Calculated properties

1. tetragonal (P42/nmc) Hf0.5Zr0.5O2 with Ba on 6.25% of the cation sites and compensating vacancies on 3.12% of the O sites, clamped to the polar phase's (111) plane at -2% biaxial strain, in its own lowest orientation, one quasi-random Hf15Zr15Ba2O62 cell: r²SCAN+rVV10 (remark: not checked against measurements; the tetragonal cell is distorted, and is tetragonal only on average) shortest edge length of the pseudo-cubic unit cell 5.106 Å, bpc (apc ≤ bpc ≤ cpc) 5.117 Å, longest pseudocubic axis 5.210 Å
2. tetragonal (P42/nmc) ZrO2 with Gd on 12.5% of the cation sites, Ti on 6.25% of the cation sites and compensating vacancies on 3.12% of the O sites, stress-free, one quasi-random Zr26Gd4Ti2O62 cell: HSE (remark: not checked against measurements; the tetragonal cell is distorted, and is tetragonal only on average) shortest edge length of the pseudo-cubic unit cell 5.107 Å, bpc (apc ≤ bpc ≤ cpc) 5.140 Å, longest pseudocubic axis 5.164 Å
3. ZrO2:Ba (6.25 cat%) in the monoclinic P21/c phase with compensating V_O on 3.12% of sites, 0% biaxial strain relative to the polar phase's (001) plane, lowest-energy orientation for this phase, one Zr30Ba2O62 SQS cell: r²SCAN+rVV10 (remark: not checked against measurements) shortest edge length of the pseudo-cubic unit cell 5.056 Å, bpc (apc ≤ bpc ≤ cpc) 5.296 Å, longest pseudocubic axis 5.315 Å
4. monoclinic (P21/c) HfO2 with Ce on 6.25% of the cation sites, with the dopants filling adjacent cation planes in turn, normal to the polar phase's b axis, stress-free, Hf30Ce2O64 cell: r²SCAN shortest edge length of the pseudo-cubic unit cell 5.145 Å, bpc (apc ≤ bpc ≤ cpc) 5.204 Å, longest pseudocubic axis 5.317 Å
5. monoclinic (P21/c) ZrO2 with Gd on 3.12% of the cation sites and F on 1.56% of the anion sites, stress-free, one quasi-random Zr31GdO63F cell: r²SCAN+rVV10 (remark: not checked against measurements) shortest edge length of the pseudo-cubic unit cell 5.143 Å, bpc (apc ≤ bpc ≤ cpc) 5.240 Å, longest pseudocubic axis 5.302 Å
6. tetragonal (P42/nmc) ZrO2 with Ca on 3.12% of the cation sites, compensating vacancies on 1.56% of the O sites and uncompensated vacancies on 3.12% of the O sites, stress-free, one quasi-random Zr31CaO61 cell: r²SCAN (remark: not checked against measurements) shortest edge length of the pseudo-cubic unit cell 5.097 Å, bpc (apc ≤ bpc ≤ cpc) 5.098 Å, longest pseudocubic axis 5.204 Å
7. non-polar orthorhombic (Pbcn) Hf0.5Zr0.5O2, clamped to the polar phase's (001) plane at -2% biaxial strain, in its own lowest orientation, one quasi-random Hf16Zr16O64 cell: LDA (remark: not checked against measurements) shortest edge length of the pseudo-cubic unit cell 4.897 Å, bpc (apc ≤ bpc ≤ cpc) 5.094 Å, longest pseudocubic axis 5.646 Å
8. Sn:Hf0.5Zr0.5O2, tetragonal P42/nmc, 6.25% cation-site substitution with 3.12% O-site vacancies that are not charge-compensated, fully relaxed Hf15Zr15Sn2O62 supercell, one special quasi-random structure: LDA (remark: not checked against measurements) shortest edge length of the pseudo-cubic unit cell 5.029 Å, bpc (apc ≤ bpc ≤ cpc) 5.032 Å, longest pseudocubic axis 5.118 Å
9. Ti-substituted HfO2 with the tetragonal P42/nmc structure and an Ti cation fraction of 6.25%, 0% biaxial strain relative to the polar phase's (111) plane, lowest-energy orientation for this phase, one Hf30Ti2O64 SQS cell: GGA-PBEsol (remark: not checked against measurements) shortest edge length of the pseudo-cubic unit cell 5.045 Å, bpc (apc ≤ bpc ≤ cpc) 5.075 Å, longest pseudocubic axis 5.204 Å
10. Hf0.5Zr0.5O2:Sc (Pca2₁, 6.25% cation-site substitution, 1.56% of O sites vacant for charge balance), +2% biaxial strain relative to the polar phase's (001) plane, lowest-energy orientation for this phase, one Hf15Zr15Sc2O63 SQS cell: r²SCAN (remark: not checked against measurements) shortest edge length of the pseudo-cubic unit cell 4.997 Å, bpc (apc ≤ bpc ≤ cpc) 5.152 Å, longest pseudocubic axis 5.362 Å
11. tetragonal P42/nmc phase of HfO2 with Al on 6.25% of the cation sublattice, 1.56% of O sites vacant for charge compensation and a further 3.12% vacant without compensation, fully relaxed Hf30Al2O61 supercell, one special quasi-random structure: LDA (remark: not checked against measurements; the tetragonal cell is distorted, and is tetragonal only on average) shortest edge length of the pseudo-cubic unit cell 4.994 Å, bpc (apc ≤ bpc ≤ cpc) 4.998 Å, longest pseudocubic axis 5.084 Å
12. (Y, Ce)-codoped HfO2 in the antipolar Pbca structure (12.5% and 6.25% cation substitution, respectively, with compensating vacancies at 3.12% of O sites), fully relaxed Hf26Y4Ce2O62 supercell, one special quasi-random structure: r²SCAN shortest edge length of the pseudo-cubic unit cell 5.106 Å, bpc (apc ≤ bpc ≤ cpc) 5.132 Å, longest pseudocubic axis 5.237 Å